Computed values

Formula, Symmetry, Functional, Result
LaYAl2O6, #26, r2SCAN, particle elongation (Gibbs–Wulff construction) 1.01
Ti7Ta2Sn2C6As2, #166, r2SCAN, particle elongation (Gibbs–Wulff construction) 1; equilibrium morphology flatness 2.19; fractional area of the dominant set of symmetry-equivalent faces on the Wulff polyhedron 51 %; ⟨γ⟩_Wulff 1.08 J/m^2; ΔEf (5 nm particle) -0.694 eV atom⁻¹
Ti5CN3, #1, r2SCAN, particle elongation (Gibbs–Wulff construction) 1; equilibrium morphology flatness 1.01; fractional area of the dominant set of symmetry-equivalent faces on the Wulff polyhedron 34 %; ⟨γ⟩_Wulff 1.76 J/m^2; ΔEf (5 nm particle) -1.437 eV atom⁻¹; Wulff shape sphericity Ψ 0.81
Hg4TeSe2S, #121, r2SCAN+rVV10, particle elongation (Gibbs–Wulff construction) 1; equilibrium morphology flatness 1.23; fractional area of the dominant set of symmetry-equivalent faces on the Wulff polyhedron 41 %; ⟨γ⟩_Wulff 0.30 J/m^2; ΔEf (5 nm particle) -0.129 eV atom⁻¹; Wulff shape sphericity Ψ 0.93
ordered InAs0.25P0.75, #215, r2SCAN+rVV10, particle elongation (Gibbs–Wulff construction) 1; equilibrium morphology flatness 1; fractional area of the dominant set of symmetry-equivalent faces on the Wulff polyhedron 95 %; ⟨γ⟩_Wulff 0.81 J/m^2; ΔEf (5 nm particle) -0.176 eV atom⁻¹; Wulff shape sphericity Ψ 0.92
Zr5O2N5, #12, r2SCAN, particle elongation (Gibbs–Wulff construction) 1.01; equilibrium morphology flatness 1.23; fractional area of the dominant set of symmetry-equivalent faces on the Wulff polyhedron 23 %; ⟨γ⟩_Wulff 1.58 J/m^2; ΔEf (5 nm particle) -2.116 eV atom⁻¹; Wulff shape sphericity Ψ 0.91
MnReO5, #14, r2SCAN, particle elongation (Gibbs–Wulff construction) 1.11; equilibrium morphology flatness 2.29; fractional area of the dominant set of symmetry-equivalent faces on the Wulff polyhedron 56 %; ⟨γ⟩_Wulff 0.36 J/m^2; ΔEf (5 nm particle) -1.768 eV atom⁻¹; Wulff shape sphericity Ψ 0.75
Bi5Ir2O12, #12, r2SCAN, particle elongation (Gibbs–Wulff construction) 1.12; equilibrium morphology flatness 1.82; fractional area of the dominant set of symmetry-equivalent faces on the Wulff polyhedron 39 %; ⟨γ⟩_Wulff 0.45 J/m^2; ΔEf (5 nm particle) -1.065 eV atom⁻¹; Wulff shape sphericity Ψ 0.85